{"formula": "trigonal MgZnSe2", "sg": "P3m1, trigonal", "case": "+0.8% biaxial strain parallel to (0001)", "xc": "PBE", "energy relative to the unstrained structure [meV per atom]": 0.831, "mean in-plane normal stress in the tension-positive convention [GPa]": 0.736}
{"formula": "hexagonal Co6PtNi", "sg": "P-6m2, hexagonal", "case": "+0.8% axial strain in the [0001] direction", "xc": "EAM (force field)", "energy relative to the unstrained structure [meV per atom]": 0.619, "applied uniaxial stress (σ > 0 for tension) [GPa]": 2.179}
{"formula": "orthorhombic In2GaP3", "sg": "Imm2, orthorhombic", "case": "-2.4% axial strain in the [001] direction", "xc": "PBEsol", "energy relative to the unstrained structure [meV per atom]": 2.863, "applied uniaxial stress (σ > 0 for tension) [GPa]": -1.553}
{"formula": "ferroelectric LiNbO3", "sg": "R3c, rhombohedral", "case": "+1% axial strain in the [1-100] direction", "xc": "PBE", "energy relative to the unstrained structure [meV per atom]": 0.409, "applied uniaxial stress (σ > 0 for tension) [GPa]": 1.476}
{"formula": "rhombohedral Ga3AlP3As", "sg": "R3m, rhombohedral", "case": "+3% biaxial strain parallel to (0001)", "xc": "PBEsol", "energy relative to the unstrained structure [meV per atom]": 19.68, "mean in-plane normal stress in the tension-positive convention [GPa]": 4.912}
{"formula": "rhombohedral TlInS3", "sg": "R3m, rhombohedral", "case": "+2% biaxial strain parallel to (0001)", "xc": "PBE+D3(BJ)", "energy relative to the unstrained structure [meV per atom]": 6.292, "mean in-plane normal stress in the tension-positive convention [GPa]": 2.242}
{"formula": "MnFe5", "sg": "P-3m1", "case": "+1.5% biaxial strain in the (0001) plane", "xc": "PBEsol", "remark": "doubtful", "energy relative to the unstrained structure [meV per atom]": 7.088}
{"formula": "Mo2S3Se", "case": "sheet, +0.5% biaxial strain in its plane", "xc": "Stillinger-Weber (force field)", "energy relative to the unstrained structure [meV per atom]": 0.590, "average in-plane stress (tensile positive) [N/m]": 0.638}
{"formula": "rhombohedral MoS2", "case": "+1.5% biaxial strain parallel to (0001)", "xc": "MACE-MPA-0+D3(BJ) (machine-learned potential)", "energy relative to the unstrained structure [meV per atom]": 8.978, "mean in-plane normal stress in the tension-positive convention [GPa]": 5.275}
{"formula": "monoclinic NbS2Cl2", "sg": "C2/m, monoclinic", "case": "-2.4% axial strain in the [001] direction", "xc": "MACE-MPA-0+D3(BJ) (machine-learned potential)", "energy relative to the unstrained structure [meV per atom]": 1.811, "applied uniaxial stress (σ > 0 for tension) [GPa]": -1.178}
{"formula": "tetragonal Sr3ZrHf2O9", "sg": "P4/mmm, tetragonal", "case": "(001) biaxial strain, ε∥ = +3%, ε⊥ = 0", "xc": "PBEsol", "remark": "doubtful", "energy relative to the unstrained structure [meV per atom]": 30.62}
{"formula": "trigonal SrMg2CO", "sg": "P3m1, trigonal", "case": "(10-10) biaxial strain, ε∥ = -2.4%, ε⊥ = 0", "xc": "SevenNet-0 (machine-learned potential)", "energy relative to the unstrained structure [meV per atom]": 8.869, "mean in-plane normal stress in the tension-positive convention [GPa]": -3.990}
{"formula": "monoclinic Ge4N4OS", "sg": "Cm, monoclinic", "case": "-2% axial strain in the [010] direction", "xc": "LDA", "energy relative to the unstrained structure [meV per atom]": 3.130, "applied uniaxial stress (σ > 0 for tension) [GPa]": -3.273, "harmonic mean of the directional hole effective masses [m_e]": 2.515}
{"formula": "Tl2BiSbS4", "sg": "C2/m", "case": "+4.5% shear strain between [100] and [010]", "xc": "PET-OMAD-S (machine-learned potential)", "energy relative to the unstrained structure [meV per atom]": 5.615, "τ_shear [GPa]": 1.570}
{"formula": "Ni4Bi3Sb", "sg": "P-6m2", "case": "-3% uniaxial strain along [1-100]", "xc": "PET-MAD-S 1.6 (machine-learned potential)", "energy relative to the unstrained structure [meV per atom]": 5.956, "applied uniaxial stress (σ > 0 for tension) [GPa]": -3.506}
{"formula": "monoclinic TaNbV2O10", "sg": "Pm, monoclinic", "case": "+2.4% biaxial strain parallel to (100)", "xc": "r2SCAN", "energy relative to the unstrained structure [meV per atom]": 15.42, "mean in-plane normal stress in the tension-positive convention [GPa]": 7.178}
{"formula": "rock-salt LaSb", "sg": "Fm-3m, cubic", "case": "+1.5% biaxial strain parallel to (001)", "xc": "revPBE+D3(BJ)-ATM", "energy relative to the unstrained structure [meV per atom]": 7.069, "mean in-plane normal stress in the tension-positive convention [GPa]": 2.155}
{"formula": "CdHgBr4", "case": "free-standing 2D crystal, uniaxial strain of +0.8% in the sheet plane, transverse to the shortest primitive vector", "xc": "PBE", "energy relative to the unstrained structure [meV per atom]": 0.094, "uniaxial stress as force per unit width (positive for tension) [N/m]": 0.121}
{"formula": "orthorhombic Cs2Sn2Cl3Br3", "sg": "Pmm2, orthorhombic", "case": "-1.2% biaxial strain parallel to (001)", "xc": "PBEsol", "energy relative to the unstrained structure [meV per atom]": 1.347, "mean in-plane normal stress in the tension-positive convention [GPa]": -0.471}
{"formula": "cubic Nb3Sb", "sg": "Pm-3n, cubic", "case": "(001) biaxial strain, ε∥ = -3.6%, ε⊥ = 0", "xc": "LDA", "energy relative to the unstrained structure [meV per atom]": 75.14, "mean in-plane normal stress in the tension-positive convention [GPa]": -20.79}
{"formula": "trigonal Si3CSn2", "sg": "P3m1, trigonal", "case": "+3% biaxial strain parallel to (0001)", "xc": "SCAN", "energy relative to the unstrained structure [meV per atom]": 20.63, "mean in-plane normal stress in the tension-positive convention [GPa]": 5.055}
{"formula": "trigonal Ge2Si", "sg": "P3m1, trigonal", "case": "+3% biaxial strain parallel to (0001)", "xc": "PBEsol", "energy relative to the unstrained structure [meV per atom]": 21.02, "mean in-plane normal stress in the tension-positive convention [GPa]": 4.799}
{"formula": "monoclinic Ge5Si11", "sg": "Pm, monoclinic", "case": "(010) biaxial strain, ε∥ = +2%, ε⊥ = 0", "xc": "GFN1-xTB (tight binding)", "energy relative to the unstrained structure [meV per atom]": 10.18, "mean in-plane normal stress in the tension-positive convention [GPa]": 3.379}
{"formula": "trigonal MgI2O6", "sg": "P3, trigonal", "case": "(0001) biaxial strain, ε∥ = +1.6%, ε⊥ = 0", "xc": "PET-OMAD-S+D3(BJ) (machine-learned potential)", "remark": "doubtful: it relaxed to a cell whose proportions differ from the given one's by over 8%", "energy relative to the unstrained structure [meV per atom]": 3.745, "mean in-plane normal stress in the tension-positive convention [GPa]": 2.836}
{"formula": "orthorhombic Nb4CN3", "sg": "Pmm2, orthorhombic", "case": "shear strain of +1.12% between the [100] and [001] directions", "xc": "PET-MAD-S 1.6 (machine-learned potential)", "energy relative to the unstrained structure [meV per atom]": 0.738, "τ_shear [GPa]": 1.893}
{"formula": "trigonal HfSnS2Se2", "sg": "P3m1, trigonal", "case": "-3.6% biaxial strain parallel to (0001)", "xc": "SevenNet-l3i5+D3(BJ) (machine-learned potential)", "energy relative to the unstrained structure [meV per atom]": 28.46, "mean in-plane normal stress in the tension-positive convention [GPa]": -5.656}
{"formula": "orthorhombic NbW2MoSe8", "sg": "Pmm2, orthorhombic", "case": "(010) biaxial strain, ε∥ = -2.25%, ε⊥ = 0", "xc": "PBE+D3(BJ)", "energy relative to the unstrained structure [meV per atom]": 15.54, "mean in-plane normal stress in the tension-positive convention [GPa]": -5.625}
{"formula": "rock-salt NaF", "sg": "Fm-3m, cubic", "case": "-1% biaxial strain parallel to (001)", "xc": "PBE", "energy relative to the unstrained structure [meV per atom]": 0.919, "mean in-plane normal stress in the tension-positive convention [GPa]": -1.097}
{"formula": "triclinic H12CuSnN2O6", "sg": "P-1, triclinic", "case": "+1.5% biaxial strain parallel to (100)", "xc": "PET-OMat-S+D3(BJ) (machine-learned potential)", "energy relative to the unstrained structure [meV per atom]": 0.837, "mean in-plane normal stress in the tension-positive convention [GPa]": 1.143}
{"formula": "monoclinic PtPdAu2", "sg": "P2/m, monoclinic", "case": "+1% axial strain in the [001] direction", "xc": "EAM (force field)", "energy relative to the unstrained structure [meV per atom]": 0.434, "applied uniaxial stress (σ > 0 for tension) [GPa]": 0.872}
{"formula": "rhombohedral Zn2STe", "sg": "R3m, rhombohedral", "case": "-0.8% biaxial strain parallel to (0001)", "xc": "PET-OMAD-S (machine-learned potential)", "energy relative to the unstrained structure [meV per atom]": 1.149, "mean in-plane normal stress in the tension-positive convention [GPa]": -0.933}
{"formula": "orthorhombic MoFeNi2P2", "sg": "Amm2, orthorhombic", "case": "+2% biaxial strain parallel to (001)", "xc": "SevenNet-0 (machine-learned potential)", "energy relative to the unstrained structure [meV per atom]": 6.822, "mean in-plane normal stress in the tension-positive convention [GPa]": 4.614}